Computed values

When a free-standing ZrO2 slab (parent phase: polar orthorhombic Pca21, orientation: (001), cation layers: 8) (without surface passivation, polar axis along [001], surfaces designated by the film's polarization as cut) is calculated with HSE06 on r²SCAN+rVV10 geometries (remark: not checked against measurements; the film left that phase as it relaxed, and what it became depends on the search; the k-mesh can miss a band edge), the IP of the P+ surface is 8.07 eV, the IP (P⁻ surface) is 8.12 eV, the depth of the conduction band minimum below the vacuum level of the positive polar face is 3.07 eV, the electron affinity (EA) on the face with negative polarisation charge is 3.11 eV and the calculated band gap E_g (counting any surface states) is 5.0 eV.
When a free-standing (100) slab of nonpolar orthorhombic (Pbcn) HfO2 with 6 cation layers (O exchanged for NH on both surfaces at 1 per 30 Å² each, indexed to lattice parameters 4.9, 5.7 and 5.2 Å) is calculated with HSE06 on r²SCAN+rVV10 geometries (remark: not checked against measurements; sensitive to the arrangement of H; the k-mesh can miss a band edge), the ionisation energy (mean of both faces) is 6.86 eV, the electron affinity averaged over both surfaces is 1.67 eV and the calculated band gap E_g (counting any surface states) is 5.2 eV.
We ran one-shot HSE06 on r²SCAN+rVV10 orbitals and geometries on a free-standing (001) slab of antipolar orthorhombic (Pbca) Hf0.5Zr0.5O2 with 6 cation layers (orientation given for a 10.0 Å × 5.2 Å × 5.1 Å cell, alternating hafnium and zirconium planes, biaxial strain ε = +3%, bare surfaces) (remark: not checked against measurements; the k-mesh can miss a band edge) and found that its ionisation energy (mean of both faces) is 8.80 eV, its electron affinity averaged over both surfaces is 3.44 eV and its calculated band gap E_g (counting any surface states) is 5.4 eV.